DFT results

Within r²SCAN ΔSCF on r²SCAN+rVV10 geometries, an F atom (bonded to Br; accepting 2 H bonds from O; one of 3 alike) of intact adsorbed BrF3 on α-Al2O3 (0001) (hydroxylated, bridging OH: 15.3 nm⁻²) (0.73 nm⁻² coverage) (remark: not checked against measurements) is found to have an initial-state part of the F 1s shift (relative to F bonded to Br in gaseous BrF3, 1.83 Å from its heavy neighbour) of -1.29 eV.